Simulation summary

In monomer on bare RuAl(110), adsorbed without reacting with the surface; RPBE (remark: the same calculation in r2SCAN+rVV10 missed its lab check); atomic binding energy to the surface, referenced to the atom in vacuum (positive if bound) 2.70 eV
single Nb adatom on α-cristobalite SiO2(101) with 2.4 OSiMe3 and 2.4 OH per nm², adsorbed without reacting with the surface; DFT-PBEsol (remark: the same calculation in r2SCAN+rVV10 missed its lab check; an atom lies within the surface; rests on an intact structure that is metastable against reacting with the surface; the program warned about an electronic state); atomic binding energy to the surface, referenced to the atom in vacuum (positive if bound) 0.94 eV